According to GGA-PBEsol, PtLiZn in I4mm, #107 (in the PtAuZn lattice) has a basal-plane ρλ of 10.92 10⁻¹⁶ Ω m² and a ρ_0λ along c of 17.10 10⁻¹⁶ Ω m². According to BEEF-vdW, IrCu₂ in P3̄m1, #164 has a basal-plane ρλ of 7.445 10⁻¹⁶ Ω m² and a ρ_0λ along c of 9.464 10⁻¹⁶ Ω m². According to GGA-PBEsol, SrLaRu₂Ge₂ in P4mm, #99 has a basal-plane ρλ of 22.36 10⁻¹⁶ Ω m², a ρ_0λ along c of 16.02 10⁻¹⁶ Ω m², a Poisson's ratio (Hill) of 0.249, an isotropic aggregate V_P of 3.888 km s⁻¹, a polycrystalline transverse sound velocity of 2.246 km s⁻¹ and a Debye temperature (elastic) of 265.1 K. At the GAM level, NbS in P6̄m2, #187 shows a basal-plane ρλ of 8.680 10⁻¹⁶ Ω m², a ρ_0λ along c of 5.747 10⁻¹⁶ Ω m² and an energy relative to the NiAs-type phase of 14.73 meV atom⁻¹. According to GGA-PBEsol, ZrNi₂Cu₃ in P6/mmm, #191 (in the ZrNi₂Zn₃ lattice) has a basal-plane ρλ of 19.53 10⁻¹⁶ Ω m² and a ρ_0λ along c of 8.510 10⁻¹⁶ Ω m². At the r²SCAN level, Mg₂SiSn in I4/mmm, #139 shows a basal-plane ρλ of 7.552 10⁻¹⁶ Ω m² and a ρ_0λ along c of 11.44 10⁻¹⁶ Ω m². At the r²SCAN level, ZrAgSi in P6̄m2, #187 shows a basal-plane ρλ of 34.03 10⁻¹⁶ Ω m² and a ρ_0λ along c of 13.32 10⁻¹⁶ Ω m². According to GGA-PBEsol, SrMgAgSi2 in I-4m2 has a basal-plane ρλ of 21.73 10⁻¹⁶ Ω m², a ρ_0λ along c of 23.33 10⁻¹⁶ Ω m², a Poisson's ratio (Hill) of 0.210, an isotropic aggregate V_P of 5.425 km s⁻¹, a polycrystalline transverse sound velocity of 3.285 km s⁻¹ and a Debye temperature (elastic) of 395.4 K. At the r²SCAN level, MoCu₂ in I4/mmm, #139 shows a basal-plane ρλ of 5.533 10⁻¹⁶ Ω m² and a ρ_0λ along c of 11.74 10⁻¹⁶ Ω m². According to GGA-PBEsol, Ta in Im3̄m, #229 (-1.5% biaxial strain parallel to (111)) has a basal-plane ρλ of 4.098 10⁻¹⁶ Ω m², a ρ_0λ along c of 3.981 10⁻¹⁶ Ω m², an elastic strain energy of 7.026 meV atom⁻¹ and a mean in-plane stress σ_∥ (positive = tensile) of -4.564 GPa. According to r²SCAN, Hf₂NiAu in P4mm, #99 has a basal-plane ρλ of 12.07 10⁻¹⁶ Ω m² and a ρ_0λ along c of 16.95 10⁻¹⁶ Ω m². At the r²SCAN level, MgTa₂Zr in P4mm, #99 (in the MgHf₂Zr lattice) shows a basal-plane ρλ of 10.40 10⁻¹⁶ Ω m² and a ρ_0λ along c of 34.85 10⁻¹⁶ Ω m².